Simulation summary

C10H12N8S2Zn in C2/c by r2SCAN+rVV10 -> zz component of the Zn electric-field-gradient tensor in its principal axis system -3.30 ×10²¹ V/m², EFG asymmetry parameter η at the Zn site 0.40, absolute value of eQV_zz/h at the zinc nucleus 9.73 MHz, maximum zinc nuclear quadrupole resonance (NQR) frequency 2.83 MHz, zz component of the S electric-field-gradient tensor in its principal axis system 20.2 ×10²¹ V/m², EFG asymmetry parameter η at the S site 0.03
monoclinic CaO<sub>8</sub>P<sub>2</sub>Ti in C2/c, no. 15 by r²SCAN -> zz component of the Ca electric-field-gradient tensor in its principal axis system -1.86 ×10²¹ V/m², EFG asymmetry parameter η at the Ca site 0.59, absolute value of eQV_zz/h at the calcium nucleus 1.84 MHz, maximum calcium nuclear quadrupole resonance (NQR) frequency 0.379 MHz, zz component of the Ti electric-field-gradient tensor in its principal axis system -6.27 ×10²¹ V/m², EFG asymmetry parameter η at the Ti site 0.10
orthorhombic ClSeZr in Pmmn, no. 59 by r2SCAN+rVV10 -> zz component of the Zr electric-field-gradient tensor in its principal axis system 1.12 ×10²¹ V/m², EFG asymmetry parameter η at the Zr site 0.27, absolute value of eQV_zz/h at the zirconium nucleus 4.75 MHz, maximum zirconium nuclear quadrupole resonance (NQR) frequency 1.40 MHz, zz component of the Se electric-field-gradient tensor in its principal axis system -0.62 ×10²¹ V/m², EFG asymmetry parameter η at the Se site 0.86
Ca3SiO4Cl2 in P21/c by r²SCAN -> zz component of the Si electric-field-gradient tensor in its principal axis system 1.47 ×10²¹ V/m², EFG asymmetry parameter η at the Si site 0.28